With LAK on r2SCAN geometries, we obtain for an O atom (neighbours Ga at 1.84 Å (which has 4 O), In at 2.17 Å (5 O), In at 2.27 Å (4 O); 3.09 Å from the defect) at an O vacancy (charge +1; the missing O was bonded to 3 In and 1 Ga; nearest metals In at 2.0 Å, In at 2.3 Å, In at 2.5 Å, Ga at 2.7 Å and Zn at 3.5 Å) in low-density amorphous InGaZnO₄ (4.75 g/cm³) (remark: not checked against measurements; a learned potential made the glass; this form is never the stable one in HSE06) an A_iso(¹⁷O) of -90.0 MHz, a ¹⁷O hyperfine coupling Axx (smallest-magnitude principal value) of -80.0 MHz, a principal value of A(¹⁷O) with the second-largest magnitude of -81.0 MHz and a largest-magnitude principal value of the ¹⁷O hyperfine tensor of -110 MHz.